* monoclinic ordered NiSi₀.₂₅Ge₀.₇₅ (space group Pm, #6), +3% equibiaxial strain in (010): PBE density of states within about 0.2 eV of the Fermi level 0.354 states/eV per atom, mean in-plane stress, positive in tension 2.404 GPa
* tetragonal ZrNbC₂ (space group P4/mmm, #123): PBE density of states within about 0.2 eV of the Fermi level 0.318 states/eV per atom, mean Fermi velocity 6.609 10⁵ m/s, shear modulus (Hill average) 190.3 GPa, Young's modulus (Hill average) 458.9 GPa, elastic constant C11 494.9 GPa, elastic constant C12 166.7 GPa [measured: Zr0.5Nb0.5C (alloy, Fm-3m): Young's modulus = 451 GPa (before irradiation)]
* rhombohedral bismuth (space group R-3m, #166): PBE (remark: doubtful) density of states within about 0.2 eV of the Fermi level 0.079 states/eV per atom
* Ca2GaGe (space group Amm2): PBEsol density of states within about 0.2 eV of the Fermi level 0.309 states/eV per atom, mean Fermi velocity 4.263 10⁵ m/s